Calculated properties

Crystal & Case & Functional & Remark & Energy of sublimation in the static-lattice approximation [kJ/mol] & Δ$_{sub}$H at 298 K (approximated by static Δ$_{sub}$E − 2RT) [kJ/mol] & D4 London dispersion contribution to the sublimation energy (no vibrations) [kJ/mol] \\
\hline
solid Mn(C17H23)2 (C17H23 has SMILES CC(C)(C)c1c[c-](C(C)(C)C)c2ccccc12) & molecular crystal, space group P21/c, 4 formula units per primitive cell & PBE0-D4//rev-vdW-DF2 & the same calculation in rev-vdW-DF2 missed its lab check on differences between like compounds & 134.5 & 129.5 & 164.1 \\
the sublimation Al3(C5Me5)3H6(s) → Al3(C5Me5)3H6(g) & molecular crystal, space group Pna21, 4 formula units per primitive cell & r²SCAN-D4//rev-vdW-DF2 & the same calculation in rev-vdW-DF2 missed its lab check on differences between like compounds & 149.8 & 144.8 & 106.6 \\